tetragonal MgPd9Zn2 (P4/mmm, tetragonal) | r2SCAN | bulk resistivity times mean free path along the axis where the product is largest 9.66 ×10⁻¹⁶ Ω m²
orthorhombic CaLaZnSi3 (Fmmm, orthorhombic) | r2SCAN | bulk resistivity times mean free path along the axis where the product is largest 34.7 ×10⁻¹⁶ Ω m²
orthorhombic Sr3Pt3Zn8 (Immm, orthorhombic) | r2SCAN | bulk resistivity times mean free path along the axis where the product is largest 23.9 ×10⁻¹⁶ Ω m²
orthorhombic Ba3SrPd (Pmn21, orthorhombic) | r²SCAN+rVV10 | bulk resistivity times mean free path along the axis where the product is largest 131 ×10⁻¹⁶ Ω m² | spin polarization of the current -10 %
Nb3W13 (Amm2) | r2SCAN | bulk resistivity times mean free path along the axis where the product is largest 11.6 ×10⁻¹⁶ Ω m²
hexagonal Y2Pt3Cu (P63/mmc, hexagonal) | r2SCAN | bulk resistivity times mean free path along the axis where the product is largest 30.8 ×10⁻¹⁶ Ω m²
tetragonal LaYSb (I4/mmm, tetragonal) | r²SCAN+rVV10 | bulk resistivity times mean free path along the axis where the product is largest 41.5 ×10⁻¹⁶ Ω m² | spin polarization of the current 6 %
rhombohedral Ta2V3Cr (R-3m, rhombohedral) | r2SCAN | bulk resistivity times mean free path along the axis where the product is largest 22.0 ×10⁻¹⁶ Ω m²